Calculated properties

crystal & system & functional & remark & ΔE_seg of Y from the middle of the slab (favorable if < 0) [eV per Y] \\
\hline
T-phase (P42/nmc) Hf0.5Zr0.5O2 (101) film with 6 layers of metal ions and vacuum on both sides & indexed on a 3.6 × 3.6 × 5.2 Å cell, Hf and Zr in alternate planes, bare, doped with 2 Y for Hf and 1 O vacancy per 45 Å² cell, dopants in the second cation layer & PBEsol on r2SCAN+rVV10 geometries & the same calculation in r2SCAN+rVV10 missed its lab check; the doped film is only metastable with the dopants in the middle & -0.478 \\
a free-standing (101) film of 6 cation layers cut from tetragonal (P42/nmc) ZrO2 & indexed on a 3.6 × 3.6 × 5.2 Å cell, bare, doped with 2 Y for Zr and 1 O vacancy per 45 Å² cell, dopants in the second cation layer & PBEsol on r2SCAN+rVV10 geometries & the same calculation in r2SCAN+rVV10 missed its lab check; the doped film is only metastable with the dopants in the middle & -0.404 \\